DFT results

We ran HSE06 on LaSb (space group Pm-3m) (on the lattice of LaAs) and found that its density of states within about 0.2 eV of the Fermi energy is 0.501 states/eV per atom and its average Fermi velocity is 4.966 10⁵ m/s.
When Y₃Pt₂Ni₃ (space group P6̄2m) is calculated with TPSS, the density of states within about 0.2 eV of the Fermi energy is 0.467 states/eV per atom.